{"formula": "α-cristobalite SiO2(101) slab bearing 4.9 single silanols (≡Si-OH) per square nanometer of surface", "case": "band of the umbrella of CH3 bonded to N (mixed with the antisymmetric deformation of CH3 bonded to N; 6 modes per cell) at the reacting site after the step B-O-H* + Hf(NMe2)4 → B-O-Hf(NMe2)3* + HNMe2 (earlier: BCl3 binds at O-H and loses Cl as HCl, then H2O replaces the grafted group's Cl with OH, releasing HCl (twice)), 1.6 nm² cell", "xc": "r²SCAN+rVV10", "remark": "such values missed their lab check in r2SCAN+rVV10; the product may have lower forms", "lowest harmonic frequency in the band [cm^-1]": 1420, "highest harmonic frequency in the band [cm^-1]": 1456}